| crystal | space group | system | functional | average volume per atom [Å³/atom] |
|---|---|---|---|---|
| HfZrCu2Ga2 | P-6m2 | +1% uniaxial strain along [0001] | DFT (LDA) | 15.5 |
| SrPb3Po4 | Pm-3m, #221 | - | vdW-DF-C09 | 36.8 |
| La2Ni4CuSi3 | P-4m2, #115 | -1.5% (110) biaxial strain | MS1 | 15.8 |
| Mg2ZrCu | P4/mmm, #123 | - | EAM (force field) | 19.2 |